DFT results

[DFT-r2SCAN] self-trapped-hole peroxide state (q = +2) in a-In-Ga-Zn-O with In:Ga:Zn = 1:1:4, Fermi level at the conduction band minimum, against the perfect film (remark: a learned potential made the glass; not checked against measurements, and a related check on crystals missed): standard deviation over sites at the top of the valence band of the formation energy (charge +2) = 0.44 eV
[r2SCAN+rVV10] ordinary-density a-SiO2 constructed with a bond-switching algorithm, reaction Si-O + HF → Si-F + H-O of one molecule with one Si-O bond, at one 1.61 Å bond picked as typical, with the attacked Si bonded to 4 O, and the leaving O to 2 Si at an angle of 141° to the bond, with the molecule beside it, before it reacts (remark: the glass is a bond-switching model): distance from the attacked Si to the leaving O = 1.60 Å, distance from the attacked Si to the molecule's F = 3.14 Å, distance from the molecule's F to the transferred H = 0.94 Å, distance from the leaving O to the transferred H = 3.04 Å
[DFT-r2SCAN] Ge (germanium) (Fd-3m, no. 227), interstitial Cu at the 90° Shockley partial, Burgers vector 1/6⟨112⟩, line along ⟨110⟩, glide plane (111), core structure: glide set, with the double-period reconstruction, one defect per 16.1 Å of line: distance from Cu to its nearest atom (in the bulk, charge +1) = 2.45 Å, Löwdin charge of Cu (in the bulk, charge +1) = 0.83 e
[r2SCAN+rVV10] free-standing (110) slab of tetragonal (P42/nmc) Hf0.5Zr0.5O2 with 8 cation layers, indexed on a 3.6 × 3.6 × 5.2 Å cell, Hf and Zr in alternate planes, with 2 × (O replaced by 2 F) on each face per 26 Å² cell (remark: not checked against measurements; it may have no barrier to the lower form; only metastable): mean cation Bader charge in cation layer 1 (counted from the face with the higher vacuum level) = 2.78 e, mean cation Bader charge in cation layer 2 (counted from the face with the higher vacuum level) = 2.68 e, mean cation Bader charge in cation layer 3 (counted from the face with the higher vacuum level) = 2.67 e, mean cation Bader charge in cation layer 4 (counted from the face with the higher vacuum level) = 2.67 e, mean cation Bader charge in cation layer 5 (counted from the face with the higher vacuum level) = 2.68 e, mean cation Bader charge in cation layer 6 (counted from the face with the higher vacuum level) = 2.68 e
[r2SCAN + one-dimensional multiphonon theory with HSE06 coupling] alpha-alumina (R-3c, no. 167), ruthenium substituting for aluminum (Ru_{Al}), net spin 1 μB at charge 0 and 0 μB at charge -1 (remark: from an extrapolated curve; other routes probably dominate; such values missed their lab check badly, and real capture can be far faster): direct multiphonon capture cross-section at 300 K (hole capture at charge -1) = 2.8e-23 cm²
[r2SCAN ΔSCF on r2SCAN+rVV10 geometries] amorphous HfO2 with 6.7 OH per nm², surface O atom (bonded to 2 H and Hf; donating an H bond to O; 1.2 Å below the adsorbate-free surface's top heavy atom) beside reacted Si(nPr)Cl3 (split into C3H7Cl2Si (on O) and Cl (on Hf)), coverage 0.84 per nm² (remark: its lab check passed, but had no case like this; one small patch, and a learned potential made the glass; other products may be lower): core-level O 1s binding energy (from the vacuum level of the adsorbate-free surface, calibrated to one measured line) = 538.16 eV, core-level O 1s binding-energy shift (relative to the substrate's own line) = 3.81 eV, initial-state part of the O 1s shift (relative to the substrate's own line) = 2.14 eV, final-state (screening) part of the O 1s shift (relative to the substrate's own line) = 1.67 eV
[rev-vdW-DF2] CH3O* on Mo(110), 1.12 nm² cell: mean formation energy per adsorbate (0.9 per nm², against CH4(g), H2O(g) and H2(g)) = -0.54 eV, mean formation energy per adsorbate (3.6 per nm², against CH4(g), H2O(g) and H2(g)) = -0.53 eV, mean formation energy per adsorbate (5.3 per nm², against CH4(g), H2O(g) and H2(g)) = -0.45 eV, mean formation energy per adsorbate (7.1 per nm², against CH4(g), H2O(g) and H2(g)) = -0.28 eV, mean formation energy per adsorbate (8.9 per nm², against CH4(g), H2O(g) and H2(g)) = -0.13 eV, mean formation energy per adsorbate (10.7 per nm², against CH4(g), H2O(g) and H2(g)) = 0.11 eV
[optB88-vdW//rev-vdW-DF2] surface reaction CH3OH(ads) → CH3O(ads) + H(ads) on Ru(0001) precovered with 1.9 ethylcyclopentadienyl groups per nm², 1.59 nm² cell (remark: the same calculation in rev-vdW-DF2 missed its lab check on clean surfaces' barriers; it binds differently on the clean surface; the clean surface's cell may differ in width): energy of the transition state less that on the clean surface, both relative to the gas = 0.02 eV
[ωB97M-V//ωB97X-D3(BJ)] reaction RhOCl(g) + e⁻ → RhCl(g) + O⁻(g) (remark: not checked against measurements; unsure, as CCSD(T) disagrees): thermochemical threshold energy at 0 K = 2.06 eV
[PBE0-D3(BJ)//ωB97X-D3(BJ)] gas-phase ion-pair formation e⁻ + SnCl3(NHtBu) → SnCl3⁻ + NHtBu⁺ (rearranged) + e⁻ (remark: not checked against measurements): thermochemical threshold energy at 0 K = 3.69 eV
[DFT-r2SCAN] Zr at the coincidence interface of Cu(111) with bcc Ta(110), one solute atom per 0.78 nm², matched at 14:10 surface cells, rotated by 10.2°, Ta strained by 3.1% and -2.7% (remark: this method missed its lab check; an idealized interface, with no sites tried inside the Ta; the conductor would break within itself first): Rice-Wang change in the work of separation per solute atom (negative if embrittling) (solute on the Cu fracture surface) = 0.08 eV, change in the work of separation per area (solute on the Cu fracture surface) = 0.02 J/m²
[RPBE on r2SCAN+rVV10 geometries] one Au adatom on free-standing monolayer 1T-PtSe2 with one Pt vacancy (remark: not checked against measurements; a trap on the path costs more to leave; leaving the opening costs more; this method shows no barrier at that structure): barrier to pass through the sheet from where it lands (from above) = -0.01 eV
[DD-PBE0] interstitial H in amorphous InGaZnO4 (cooled at 270 K/ps), mean over sites (remark: a learned potential made the glass; not checked against measurements; only 14 of 32 sites gave a value; in r2SCAN it would probably ionise first at some sites; a larger cell would probably lower r2SCAN's barrier at some sites): lowest single-hop barrier (charge -1, from H on metal to a hydroxyl) = 1.14 eV
[r2SCAN+rVV10 on rescaled PBEsol geometries] Cu (copper) (Fm-3m, no. 225), solute Ru on the (111) surface, unreconstructed, with the B step (close-packed, with a triangular microfacet), on the vicinal (332) surface with terraces 11.7 Å wide, one Ru per 7.6 Å of step, with Ru attached to the step as an adatom (remark: relaxed with another moment than this method's): magnetic moment of Ru = 2.1 μB
[HISS] interstitial H in amorphous In-Ga-Zn oxide (In:Ga:Zn = 3:1:2), 168-atom sample no. 7, Fermi level at the conduction band minimum, against ½H2 (remark: a learned potential made the glass; not checked against measurements; includes a lasting rearrangement of the glass): formation energy at the most stable site (charge -1, as a hydroxyl beside two trapped electrons) = -0.32 eV
[transition-state theory on HSE06-D3(BJ)//r2SCAN+rVV10] amorphous Si3N4 with 4.3 NH2 and 4.3 NH per nm², reaction N-H* + Mo(NtBu)2(NMe2)2 → N-Mo(NtBu)2(NMe2)* + HNMe2 (Mo(NtBu)2(NMe2)2 = bis(tert-butylimido)bis(dimethylamido)molybdenum) at a full inhibitor layer of acetylacetone (enol) (bound by Hacac + NH2* → C5H7O2* + NH3; 3.4 per nm²), less one molecule per cell,, 1.16 nm² cell, gas at 10 Pa (remark: not checked against measurements; crowded by its periodic images; from a constrained structure, not a true saddle; its edge-sharing tetrahedra may be unusually reactive; one patch of a glass that a learned potential made; the slab has a lower form; with estimated vibrations): log10 of the net rate per site in s⁻¹, ignoring competing reactions (150 °C) = -36.4, log10 of the net rate per site in s⁻¹, ignoring competing reactions (250 °C) = -30.5, log10 of the net rate per site in s⁻¹, ignoring competing reactions (350 °C) = -26.4
[r2SCAN + Boltzmann transport with a constant relaxation time] palladium indium selenide (Pd8In2Se) (P4/mmm, no. 123), r2SCAN structure (remark: this method missed its lab check on Hall coefficients for a constant mean free path): ordinary weak-field Hall coefficient at 295 K (negative if electron-like) (field along a) = 1.00 ×10⁻¹⁰ m³/C, ordinary weak-field Hall coefficient at 295 K (negative if electron-like) (field along c) = 3.41 ×10⁻¹⁰ m³/C, ordinary weak-field Hall coefficient at 295 K (negative if electron-like) (averaged over directions) = 1.81 ×10⁻¹⁰ m³/C
[HSE06 + Boltzmann transport with a constant relaxation time] palladium zinc phosphide (Pd5ZnP) (P4/mmm, no. 123), r2SCAN structure (remark: the same calculation in r2SCAN missed its lab check on Hall coefficients for a constant mean free path): ordinary weak-field Hall coefficient at 295 K (negative if electron-like) (field along a) = 1.66 ×10⁻¹⁰ m³/C, ordinary weak-field Hall coefficient at 295 K (negative if electron-like) (field along c) = -2.17 ×10⁻¹⁰ m³/C, ordinary weak-field Hall coefficient at 295 K (negative if electron-like) (averaged over directions) = 0.379 ×10⁻¹⁰ m³/C
[DFT-HSE06] cubic scandium oxide, aluminum substituting for scandium (Al_{Sc}), on the 8a site with 6 O neighbours at a mean 2.12 Å: distance from the Al atom to its nearest neighbour, O (charge +2) = 1.82 Å, displacement of the Al atom from the lattice site (charge +2) = 0.32 Å
[PBE0-D3(BJ)//ωB97X-D3(BJ)] the gas-phase dissociation SnH(OMe)3 → Sn(OMe)3 + H (remark: not checked against measurements): bond dissociation energy at 0 K = 2.81 eV
[RPBE on r2SCAN+rVV10 geometries] polar orthorhombic Hf0.5Zr0.5O2(001) thin film (space group Pca2_1) with tantalum (001) top and bottom electrodes shorted together, 8 cation planes thick, ordered alloy, bcc Ta strained to fit the film, abrupt single-domain model, polarization counted from cubic fluorite (remark: the same calculation in HSE06 missed its lab check): electron barrier (interface that the polarization points away from) = 1.19 eV, electron barrier (interface that the polarization points toward) = 0.89 eV, hole barrier (interface that the polarization points away from) = 2.95 eV, hole barrier (interface that the polarization points toward) = 3.25 eV
[ωB97M-V/SMD//B3LYP-D4] first transition state in the aqueous cleavage of the Sn-O bond of Sn(OH)3-OSn(OH)3 (a cluster model of SnO2) by HF2⁻ with NH4⁺, 3 further explicit waters, etchant at 1 mol/L, its parts already together, a path on which the metal first binds the new group; at this point: Sn-F forms and H transfer: Sn-O Wiberg bond order (bond to the leaving group) = 0.39, intrinsic atomic orbital charge on the central Sn = 1.96 e, intrinsic atomic orbital charge on the leaving O = -0.85 e, Sn-F Wiberg bond order (forming bond) = 0.05
[rev-vdW-DF2] 3R-zirconium dichloride (remark: not checked against measurements): formation energy = -1.88 eV/atom [measured: ZrCl2 (phase not stated): formation enthalpy -120 kcal/mol (single crystal, 298.15 K)]
[optB88-vdW//rev-vdW-DF2] elementary step CHNH2* → CHNH* + H* on the Si-terminated (210) surface of HfSi (cell with b < c < a) (remark: not checked against measurements): reaction energy (each species adsorbed separately) = 0.20 eV